## TlTaOBr₄ [C2]
r2SCAN+rVV10 results
calculated band gap: 1.67 eV

## Ag₂InGaO₄ [P3̄m1], In vacancy defect (VIn)
r2SCAN with HSE06 band edges results
remark: further charges may be stable
transition level above valence band (+1/-2): 0.47 eV
transition level below conduction band (+1/-2): 1.28 eV
transition level above valence band (-2/-3): 1.11 eV
transition level below conduction band (-2/-3): 0.64 eV

## YFe₂Si₂ [I4/mmm], (101) surface, top layer half a layer of Y, then Fe
DFT (r2SCAN) results
work function: 3.24 eV

## Mn5ON4 [Immm], neutral N vacancy, site 4j at 0.5 0 0.3, N-rich
DFT (r2SCAN) results
formation energy: 0.84 eV

## Cd₂GeP₄ [Pnma], S-on-P substitution (SP), 4c position, (x, y, z) = (0.1, 0.25, 0.96)
r2SCAN with HSE06 band edges results
remark: further charges may be stable
transition level above valence band (+1/-1): 1.21 eV
transition level below conduction band (+1/-1): 0.06 eV

## Ba₃Al₂As₄ [Pnma], (011) surface, top layer Ba, then As, from the bulk band edges
hybrid DFT (HSE06) results
ionization potential: 3.07 eV

## Fe₇(PO₄)₆ [P1̄], (001) surface, top layer O, then FeO
r2SCAN+U results
outer atoms move out from slab middle (O): 0.04 Å

## hexagonal perovskite Ba₅Ta₄O₁₅
DFT (r2SCAN) results
energy above hull: 0.0 meV/atom
cohesive energy: 6.84 eV/atom
density: 7.94 g/cm³
formation energy with spin-orbit coupling: -3.312 eV/atom

## Cu₂HgSnTe₂S₂ [C2], (001) surface, top layer Hg, then Te and, on the other side, top layer Te, then Cu
r2SCAN+rVV10 results
mean surface energy: 0.59 J/m²
mean tensile surface stress averaged over directions: 1.1 N/m

## ordered Mg₀.₂Cd₀.₈Te [R3m], Cr-on-Mg substitution (CrMg)
r2SCAN+rVV10 with HSE06 band edges results
emission width at 300 K (hole capture at charge -1): 0.21 eV

## elemental silicon, N-C pair (Nᵢ–Cᵢ)
DFT (r2SCAN) results
binding energy (positive if they attract) (C_i(0) + N_i(0) → C_i–N_i(0)): 3.33 eV
binding energy (positive if they attract) (C_i(0) + N_i(-1) → C_i–N_i(-1)): 3.29 eV

## carbon [Fd3̄m], diffusion of the Se_C-Vac_C complex, diamond-cubic, q=0
DFT (r2SCAN) results
remark: r2SCAN's barrier changed by +0.40 eV from the smaller supercell to the larger, so it may not be converged in the cell's size; The program warned of excitonic_instability at the lowest form or on the highest hop, so an electronic state may not be the lowest; At the highest saddle the closed shell isn't the lowest electronic state
migration barrier (in all three dimensions): 8.86 eV

## alpha-aluminium oxide, Si-N pair (SiAl–NO)
hybrid DFT (HSE06) results
remark: some electrons of Si_Al(-3) may be the host's own
binding energy (positive if they attract) (Fermi level at the conduction band's bottom): 0.01 eV

## rock-salt SrS [Fm-3m], (100) surface, ending in SrS over SrS
r2SCAN+rVV10 results
calculated gap at face: 2.85 eV

## Ag₃BiSe₄ [C2/m], (421̄) surface, top layer Se, then Ag₃BiSe₂
DFT (r2SCAN) results
surface energy: 0.35 J/m²

## MgPt5P [P4/mmm], (001) surface, ending in half a plane of P over 2 Pt
DFT (r2SCAN) results
tensile surface stress averaged over directions: 0.7 N/m